Simulation summary

Task: estimate the DFT (r2SCAN) result for Fe₁₀GaSn₅ [Immm].
Answer: density of states within about 0.4 eV of the Fermi level 0.666 states/eV per atom, spin polarisation near the Fermi level -62.80 % and largest spin moment on one atom 2.845 μB

Task: estimate the WC result for a (001)-oriented surface of Al₂Ti [I4₁/amd] (film thickness 18.1 Å).
Answer: density of states within about 0.2 eV of the Fermi level 0.446 states/eV per atom

Q: What does r2SCAN+D3(BJ) give for Se₈TaZr₃ [R-3m]?
A: The formation energy is -1.4 eV/atom.

Q: What does DFT (PBEsol) give for CoCu₂Ni [C2/m]?
A: The density of states within about 0.4 eV of the Fermi level is 1.085 states/eV per atom, the spin polarisation near the Fermi level is -63.87 %, the largest spin moment on one atom is 1.618 μB and the energy of mixing from NiCu and CoCu in the Pmma structure is 22.11 meV/atom.

Q: What does DFT (r2SCAN) give for a neutral Ti vacancy defect (Vac_Ti) (next to 1 Al, 8 Ru and 5 Ti) in Al₃Ni₂Ru₃Ti₂ [P4mm] (40-atom host supercell)?
A: The density of states within about 0.4 eV of the Fermi level is 0.418 states/eV per atom.

Q: What does DFT (PBEsol) give for a (110)-oriented surface of CuPdScSn [F-43m] (film thickness 4.5 Å)?
A: The density of states within about 0.2 eV of the Fermi level is 0.611 states/eV per atom.

Q: What does DFT (r2SCAN) give for a neutral Pt-on-Zn antisite (Pt_Zn) in Pt₆WZn [P4/mmm] (32-atom host supercell)?
A: The mean outward shift of the defect site's first shell of neighbours is 0.021 Å and the largest shift of a host atom is 0.031 Å.

Task: estimate the MS-PBEl result for Au₂BaGaSi [P4/nmm] (remark: doubtful: it includes the strain energy of another functional's geometry).
Answer: formation energy -0.6 eV/atom

Q: What does B3LYP give for a Na-for-Mo substitution (Na_Mo) in 2H-MoS₂ [P6₃/mmc] (site fraction 1/18) (remark: doubtful: the step to a band edge, which was taken from another method's bands, may not hold here)?
A: The computed gap between filled and empty levels is 0.000 eV.

Q: What does DFT (r2SCAN) give for MgScPd4Sn2 [R-3m]?
A: The volume is 17 Å³/atom.

Task: estimate the DFT (PBEsol) result for Se₈Zr₅ [R-3m].
Answer: volume 23 Å³/atom

Task: estimate the r2SCAN+D3(BJ) result for Sn substituting for Al in Pd2Au2Al [I4/mmm] (1 in 5).
Answer: density of states within about 0.4 eV of the Fermi level 0.300 states/eV per atom